Hg1 Mg1 S2 [P-4m2] was studied in DD-r²SCANH, where its calculated E_g^dir equals 2.412 eV.
In2 Mn1 S4 Sn1 [I-42m] was studied in N12, where its average volume per atom equals 23.6 Å³ per atom.
Within r2SCAN meta-GGA, wolframite-type ScNbO4 [P2/c] is found to have an average volume per atom of 11.7 Å³ per atom.
Within r²SCAN+rVV10, Al2 Co3 Zr1 [P4/mmm] is found to have a density of states within about 0.2 eV of the Fermi energy of 0.494 states/eV per atom.
Cu1 Sb1 Se1 [Pmn2_1] was studied in DFT-LDA, where its ΔE_f equals -0.09 eV atom⁻¹.
Within DFT (PBEsol), NaLiSe [F-43m] is found to have a second-order elastic constant C44 of 10.57 GPa, a polycrystalline Poisson's ratio ν (Hill average) of 0.305, a polycrystalline longitudinal sound velocity of 4.154 km s⁻¹, a v_t (polycrystal) of 2.201 km s⁻¹ and a θ_D from elastic constants of 261.5 K.
Cd3 Mn3 S2 Se4 [P-3m1] was studied in PET-OMat-S (machine-learned potential) (remark: not the ground state), where its second-order elastic constant C44 equals 29.77 GPa, its polycrystalline Poisson's ratio ν (Hill average) equals 0.287, its polycrystalline longitudinal sound velocity equals 4.165 km s⁻¹, its v_t (polycrystal) equals 2.278 km s⁻¹ and its θ_D from elastic constants equals 274.0 K.
Within DFT (PBEsol), Hg7 S5 Te2 [R3m] is found to have an incompressibility of 52 GPa.